Computed values

[r2SCAN with spin–orbit coupling] filled skutterudite SrRu4Sb12, DFT-r2SCAN optimised crystal structure: Sharvin conductance per unit area through the (001) plane = 0.122 ×10¹⁵ S/m², Sharvin conductance per unit area through the (110) plane = 0.128 ×10¹⁵ S/m², Sharvin conductance per unit area through the (111) plane = 0.129 ×10¹⁵ S/m²
[DFT (r2SCAN)] tetragonal BaMg2Ge2 in I4/mmm, No. 139, DFT-r2SCAN optimised crystal structure: Sharvin conductance per unit area through the (001) plane = 0.120 ×10¹⁵ S/m², Sharvin conductance per unit area through the (100) plane = 0.113 ×10¹⁵ S/m², Sharvin conductance per unit area through the (110) plane = 0.120 ×10¹⁵ S/m², Sharvin conductance per unit area through the (101) plane = 0.117 ×10¹⁵ S/m², Sharvin conductance per unit area through the (111) plane = 0.121 ×10¹⁵ S/m²
[hybrid DFT (HSE06)] Lu2Pt in Pnma, r2SCAN structure, axes b < a < c: Sharvin conductance per unit area through the (111) plane = 0.364 ×10¹⁵ S/m²
[DFT (r2SCAN)] orthorhombic CaPtIn in Pnma, No. 62, at the r2SCAN equilibrium geometry, lattice constants ordered b < a < c: Sharvin conductance per unit area through the (001) plane = 0.355 ×10¹⁵ S/m², Sharvin conductance per unit area through the (100) plane = 0.391 ×10¹⁵ S/m², Sharvin conductance per unit area through the (010) plane = 0.541 ×10¹⁵ S/m², Sharvin conductance per unit area through the (110) plane = 0.530 ×10¹⁵ S/m², Sharvin conductance per unit area through the (101) plane = 0.383 ×10¹⁵ S/m², Sharvin conductance per unit area through the (011) plane = 0.514 ×10¹⁵ S/m²
[DFT (r2SCAN)] orthorhombic NbPS in Immm, No. 71, r2SCAN-relaxed structure, a < b < c: Sharvin conductance per unit area through the (111) plane = 0.377 ×10¹⁵ S/m²
[LAK] D019 WIr3 in P63/mmc, r2SCAN structure: Sharvin conductance per unit area through the (0001) plane = 0.713 ×10¹⁵ S/m², Sharvin conductance per unit area through the (10-10) plane = 0.617 ×10¹⁵ S/m², Sharvin conductance per unit area through the (11-20) plane = 0.611 ×10¹⁵ S/m², Sharvin conductance per unit area through the (10-11) plane = 0.749 ×10¹⁵ S/m²
[LAK] tetragonal La3Ga4Cl in I4/mcm, No. 140, DFT-r2SCAN optimised crystal structure: Sharvin conductance per unit area through the (001) plane = 0.222 ×10¹⁵ S/m², Sharvin conductance per unit area through the (100) plane = 0.187 ×10¹⁵ S/m², Sharvin conductance per unit area through the (110) plane = 0.178 ×10¹⁵ S/m², Sharvin conductance per unit area through the (101) plane = 0.216 ×10¹⁵ S/m², Sharvin conductance per unit area through the (111) plane = 0.204 ×10¹⁵ S/m²
[LAK] orthorhombic RbHg2 in Imma, No. 74, r2SCAN-relaxed structure, a < b < c: Sharvin conductance per unit area through the (001) plane = 0.304 ×10¹⁵ S/m², Sharvin conductance per unit area through the (100) plane = 0.364 ×10¹⁵ S/m², Sharvin conductance per unit area through the (010) plane = 0.366 ×10¹⁵ S/m², Sharvin conductance per unit area through the (110) plane = 0.366 ×10¹⁵ S/m², Sharvin conductance per unit area through the (101) plane = 0.336 ×10¹⁵ S/m², Sharvin conductance per unit area through the (011) plane = 0.331 ×10¹⁵ S/m²